DFT results

According to RPBE on r²SCAN geometries, the recoil ejection of SiF2(NH2)(NH3) from the surface of rearranged form of amorphous Si3N4 with NH2 and NH, then modified (added HF: 6.9 per nm²) (kick along the outward normal to the group fragment of 1 Si, 2 F, 2 N and 5 H as a whole, which has 1 Si-N bond to the surface and whose Si lies 1.24 Å below the highest atom, 1.16 nm² cell at 0 K) (remark: not checked against measurements; a learned potential made the glass) has a frozen-atom removal energy (to take neutral fragment of 1 Si, 2 F, 2 N and 5 H far away with every atom frozen) of 4.90 eV.
According to r²SCAN, the recoil ejection of MoF from the surface of initially clean Mo(100) with 7.6 F atoms added per nm² (kick along the outward normal to the group MoF as a whole with ligands that it shared with its neighbours, which has 8 Mo-Mo and 1 F-Mo bonds to the surface and whose Mo lies 1.60 Å below the highest atom, 0.79 nm² cell at 0 K) (remark: this method missed its lab check on differences between elements' cohesive energies) has a rigid separation energy of neutral MoF from the surface (no atoms relaxed) of 7.02 eV.
According to r²SCAN+rVV10 on r²SCAN geometries, the recoil ejection of GaCl from the surface of initially clean GaAs(110) with 1.5 Cl atoms added per nm² (outward momentum normal to the surface imparted to the entire GaCl moiety, attached via 3 Ga–As bonds with its Ga lying 1.79 Å beneath the topmost atom, 1.35 nm² simulation cell, 0 K) (remark: not checked against measurements) has a rigid separation energy of neutral GaCl from the surface (no atoms relaxed) of 3.85 eV.
At the RPBE on r²SCAN geometries level, the recoil ejection of Si from the surface of F/SiO2(101) (α-cristobalite, F coverage 4.9 nm⁻²) (T = 0 K, cell area A = 1.63 nm², outward recoil ⊥ surface, Si bound to 4 substrate O atoms, height −2.44 Å relative to the topmost atom) (remark: not checked against measurements) shows a neutral Si removal energy at frozen geometry of 20.08 eV.
According to RPBE on r²SCAN geometries, the recoil ejection of CuCl from the surface of initially clean Cu(100) with 1.0 Cl atoms added per nm² (kick along the outward normal to the group CuCl as a whole with ligands that it shared with its neighbours, which has 8 Cu-Cu and 3 Cl-Cu bonds to the surface and whose Cu lies 1.67 Å below the highest atom, 1.01 nm² cell at 0 K) (remark: the same calculation in r2SCAN missed its lab check on differences between elements' cohesive energies) has a rigid separation energy of neutral CuCl from the surface (no atoms relaxed) of 3.48 eV.
According to r²SCAN+rVV10 on r²SCAN geometries, the recoil ejection of Hf from the surface of OH-covered amorphous HfO2 (6.7 nm⁻²) whose OH was then replaced by Cl at 3.3 nm⁻² (Hf kicked along the outward surface normal, bonded by 5 Hf-O and 2 Hf-Cl bonds, 3.39 Å beneath the topmost atom, 1.19 nm² supercell, T = 0 K) (remark: not checked against measurements; a learned potential made the glass) has a neutral Hf removal energy at frozen geometry of 24.53 eV.
According to r²SCAN, the recoil ejection of SiH from the surface of H-terminated Si0.5Ge0.5(100)-(2×1), one H per dimer atom, with added O at 3.3 nm⁻² (Si at z_top − 1.36 Å (z_top = highest atom), SiH kicked as one unit along the outward normal, bonded to the surface via 1 Si-Ge and 2 Si-O, A = 1.22 nm², T = 0 K) (remark: not checked against measurements) has a rigid separation energy of neutral SiH from the surface (no atoms relaxed) of 10.91 eV.
At the r²SCAN+rVV10 on r²SCAN geometries level, the recoil ejection of Ru from the surface of initially clean Ru(0001) with 1.3 O atoms added per nm² (Ru launched straight out along the surface normal, 9×Ru-Ru + 1×Ru-O bonds, 1.09 Å under the highest atom, A = 0.76 nm², T = 0 K) (remark: the same calculation in r2SCAN missed its lab check on differences between elements' cohesive energies) shows a neutral Ru removal energy at frozen geometry of 8.81 eV.
According to HSE06 on r²SCAN geometries, the recoil ejection of Cl from the surface of rearranged form of amorphous Al2O3 with OH, then modified (added HCl: 3.6 per nm²) (kick along the outward normal to the Cl atom, which has no covalent bonds to the surface and is outermost, 1.11 nm² cell at 0 K) (remark: not checked against measurements; it's an ion on the surface but leaves neutral, so this includes moving an electron; a learned potential made the glass) has a neutral Cl removal energy at frozen geometry of 5.47 eV.
According to r²SCAN+rVV10 on r²SCAN geometries, the recoil ejection of TiO2 from the surface of initially bare TiN(100) with 2.8 O_N substitutions per nm² (whole TiO2 group kicked away from the surface along its normal, ligands shared with neighbours included, 3 Ti-N and 8 O-Ti surface bonds, Ti 0.22 Å below the topmost atom, 0.71 nm² slab cell at 0 K) (remark: not checked against measurements) has a rigid separation energy of neutral TiO2 from the surface (no atoms relaxed) of 16.85 eV.
According to HSE06 on r²SCAN geometries, the recoil ejection of Cl from the surface of OH-bearing amorphous InGaZnO4 in reconstructed form, with HCl added at 1.7 per nm² (T = 0 K, cell area A = 1.16 nm², outward recoil ⊥ surface, outermost Cl bound to 1 surface Ga) (remark: not checked against measurements; a learned potential made the glass) has a neutral Cl removal energy at frozen geometry of 4.60 eV.
At the HSE06 on r²SCAN geometries level, the recoil ejection of O from the surface of fluorinated anatase TiO2(001), with 4.7 terminal F per nm² (T = 0 K, cell area A = 1.28 nm², outward recoil ⊥ surface, O bound to 3 substrate Ti atoms, height −1.90 Å relative to the topmost atom) (remark: not checked against measurements) shows a neutral O removal energy at frozen geometry of 8.31 eV.
At the PBEsol on r²SCAN geometries level, the recoil ejection of H from the surface of H/Ge(100)-(2×1) (two H per dimer, one on each atom) (recoil of the topmost H atom (1 H-Ge bond to the surface) at 25° to the outward normal, random open azimuth, 1.28 nm² supercell at 0 K) (remark: the same calculation in r2SCAN missed its lab check on differences between elements' cohesive energies) shows a neutral H removal energy at frozen geometry of 3.15 eV.
According to PBEsol on r²SCAN geometries, the recoil ejection of Mo from the surface of monolayer of MoS2, then modified (S replaced by O: 0.7 per nm²) (kick along the outward normal to the Mo atom, which has 5 Mo-S and 1 Mo-O bonds to the surface and lies 1.63 Å below the highest atom, 1.40 nm² cell at 0 K) (remark: not checked against measurements) has a neutral Mo removal energy at frozen geometry of 15.27 eV.
At the PBEsol on r²SCAN geometries level, the recoil ejection of F from the surface of initially bare cubic TaN(100), then modified (added F: 5.2 per nm²) (T = 0 K, cell area A = 0.77 nm², outward recoil ⊥ surface, outermost F bound to 1 surface Ta) (remark: not checked against measurements) shows a neutral F removal energy at frozen geometry of 6.18 eV.
At the RPBE on r²SCAN geometries level, the recoil ejection of ZrF from the surface of fluorinated m-ZrO2(-111) slab with F coverage of 18.0 nm⁻² (outward-normal kick to the whole ZrF group incl. shared ligands, 3 Zr-O, 3 Zr-F and 1 F-Zr bonds to the surface, Zr 2.30 Å below the highest atom, 1.33 nm² cell, 0 K) (remark: not checked against measurements) shows a rigid separation energy of neutral ZrF from the surface (no atoms relaxed) of 16.36 eV.